Q: What does PBEsol on HSE06 geometries give for N on O's site next to Ti on Zr's site in monoclinic ZrO2 (P21/c) (charge 0, spin 1/2, on the O site with 3 Zr at a mean 2.09 Å, about C1 symmetry, nucleus: Zr with 6 O at 2.03 to 2.28 Å and 1 N at 2.24 Å, 2.24 Å from the atom with the most spin) (remark: hardly checked against measurements for such a metal; this charge is never the stable one; the isotropic part lacks core polarization)?
A: The axial hyperfine parameter b of ⁹¹Zr (defined by A∥ = a + 2b) is -0.35 MHz.

Q: What does DD-PBE0 on HSE06 geometries give for the (Mg_{Hf}–F_{O}) defect complex in HZO (Pc) (polar orthorhombic phase, Hf and Zr in alternate (001) planes, charge 0, spin 1/2, on the O site with 1 Hf and 2 Zr at a mean 2.11 Å, about C1 symmetry, nucleus: Zr with 7 O at 2.01 to 2.27 Å, 2.27 Å from the atom with the most spin) (remark: this charge is never the stable one; the isotropic part lacks core polarization)?
A: The axial hyperfine parameter b of ⁹¹Zr (defined by A∥ = a + 2b) is 0.27 MHz.